Calculated properties

Calculations on Sc2HfP2(1 0 1) (space group No. 127) (film 12.7 angstroms in thickness) with hybrid DFT (HSE06) yield a density of states within about 0.2 eV of the Fermi level of 0.577 states/eV per atom.

With HSE12s, we obtain for the (001) surface of PdAu3In2 (space group C2/m) (8.9 Å film) (remark: doubtful) a density of states within about 0.2 eV of the Fermi level of 0.267 states/eV per atom.

With HSE12, we obtain for Zr5Ti4Ir4 (space group No. 87) a density of states within about 0.4 eV of the Fermi level of 0.511 states/eV per atom.

With rVV10, we obtain for a 2D sheet of Li2HfCl6 (lithium hafnium chloride) (space group No. 148) (2-layer stack) an electron affinity of 4.07 eV.

Calculations on MnNi4Si4Ge2 (space group No. 5) with DFT (r2SCAN) yield a mean distance from Ge to its 4 nearest neighbours of 2.412 Å and a mean distance from Si to its 4 nearest neighbours of 2.295 Å.

With DFT-PBEsol, we obtain for Ag substituting for Sr in SrCuO2 (space group Cmcm) (1 in 8) a substitution energy of 5.71 eV.

With DFT-PBEsol, we obtain for PtAg5 (space group No. 123) an energy of formation of 0.01 eV/atom.

Calculations on SnSeTe(1 1 0) (space group No. 62) (film 7.8 angstroms in thickness) with DFT-PBEsol yield a mean distance to the nearest neighbour of 2.715 Å, a distance between the film's outermost nuclei of 7.063 Å and a shortest distance between two atoms of 2.622 Å.

With DFT (r2SCAN), we obtain for PdAu3In(0 0 1) (space group No. 63) (film 7.9 angstroms in thickness) a mean distance to the nearest neighbour of 2.810 Å, a distance between the film's outermost nuclei of 6.164 Å and a shortest distance between two atoms of 2.674 Å.

With DFT-PBEsol, we obtain for Sn substituting for Mn in L12 Mn3Ge (space group Pm-3m) (1 in 24) a density of states within about 0.4 eV of the Fermi level of 1.045 states/eV per atom, a spin polarisation near the Fermi level of 30.44 % and a largest spin moment on one atom of 2.061 μB.

Calculations on the (100) surface of Fe8Pt (space group I4/mmm) (4.3 Å film) with hybrid DFT (HSE06) yield a density of states within about 0.2 eV of the Fermi level of 0.345 states/eV per atom, a spin polarisation near the Fermi level of -5.68 % and a largest spin moment on one atom of 3.279 μB.

Calculations on a vanadium-on-Hf substitution in a sheet of HfTaS2Se2 (1 of 6 replaced) with hybrid DFT (HSE06) yield a calculated widest gap near the Fermi level of 0.606 eV, a calculated gap between filled and empty levels of 0.606 eV, a net spin moment of the cell of 1 μB and a largest spin moment on one atom of 2.312 μB.

Calculations on RuBiSb(1 0 0) (space group No. 14) (film 11.4 angstroms in thickness) with DFT (r2SCAN) yield a surface energy of 0.93 J/m2.

With AM05, we obtain for Cd7Se3Te4 (space group No. 1) a calculated widest gap near the Fermi level of 0.432 eV and a calculated gap between filled and empty levels of 0.432 eV.

With HISS, we obtain for V5Ru2(1 0 0) (space group No. 12) (film 13.9 angstroms in thickness) a calculated band gap of 0.00 eV.

Calculations on a Si-on-N substitution (next to 2 C) in FeC6N6H8O2 (space group No. 12) (1 of 12 replaced) with MGGAC yield a net spin moment of the cell of 9 μB and a largest spin moment on one atom of 3.811 μB.